Simulation summary

Al(CH3)I2 adsorbate on Mo(111) by RPBE//rev-vdW-DF2 (remark: the same calculation in rev-vdW-DF2 missed its lab check on binding energies) -> ΔG of adsorption at 200 °C and a pressure of 10 Pa, harmonic adsorbate model -1.37 eV, ΔG of adsorption at 300 °C and a pressure of 10 Pa, harmonic adsorbate model -1.08 eV, ΔG of adsorption at 400 °C and a pressure of 10 Pa, harmonic adsorbate model -0.79 eV